First-principles data

| Crystal | Space group | Case | Functional | Remark | Isotropic HFC a_iso for cobalt-59 [MHz] | ⁵⁹Co anisotropic HFCC T (A∥ = a_iso + 2T) [MHz] |
|---|---|---|---|---|---|---|
| monoclinic zirconium oxide | P2₁/c | cobalt at the zirconium position (CoZr), charge +1, spin 2, about C1 symmetry, nucleus: Co with 6 O at 1.73 to 2.19 Å, part of the defect and with the most spin | r2SCAN on HSE06 geometries | transition-metal guests' couplings missed their lab check; a lower, rearranged state exists; the ground state is unsure; the orbital term is left out, and may be large; in a test radical the isotropic part was over 25% off the all-electron value | -62.3 | 21.2 |